Computed values

Ti$_3$OsSe$_8$ in C2/m, No. 12 by r2SCAN+rVV10 → net spin moment 0.00 μ_B/atom